First-principles data

hybrid DFT (HSE06) predicts that Cd2 Mg1 Te3 in Cc has a calculated band gap of 2.08 eV.

hybrid DFT (HSE06) gives Hf1 Se4 Te1 in P2/m a calculated band gap of 1.13 eV.

G0W0 with spin-orbit coupling gives Ag2 Hg1 I2 in C2/m a calculated band gap of 1.69 eV.

vdW-DF-cx predicts that O3 Tl2 Zr1 in P21/m has a calculated band gap of 1.53 eV.